Within r2SCAN, tetragonal Ti4MoGe3 (space group I4/mcm, no. 140) is found to have a density of 6.69 g/cm³, an energy above competing phases of -2 meV/atom, a cohesive energy of 5.16 eV/atom and a states at Fermi level of 0.50 per eV per atom.
Sr2LaO3 (space group Immm) was studied in r2SCAN, where its density equals 5.88 g/cm³, its energy above competing phases equals 78 meV/atom, its cohesive energy equals 5.62 eV/atom and its states at Fermi level equals 0.26 per eV per atom.
As measured, Fe2SiO4 (Pnma) has a density of 4.4 g/cm³ (fayalite, specific gravity). orthorhombic Fe2SiO4 (space group Pnma, no. 62) was studied in r2SCAN+U, where its density equals 4.37 g/cm³ and its energy above competing phases equals -21 meV/atom.
triclinic Lu17Al6VO36 (space group P1, no. 1) was studied in r2SCAN, where its density equals 8.53 g/cm³, its energy above competing phases equals 43 meV/atom and its cohesive energy equals 7.01 eV/atom.